DFT (PBEsol) predicts that rhombohedral La2MnNiO6 (R-3) has a volume of 11.3 Å³/atom.

TM gives GaTi5 (Cmmm) a volume of 16.4 Å³/atom.